Simulation summary

According to HSE06, a (010)-oriented surface of monoclinic AlAsGa$_{2}$Te$_{3}$ in Cm (film 4.1 angstroms in thickness) has a calculated band gap of 2.6 eV.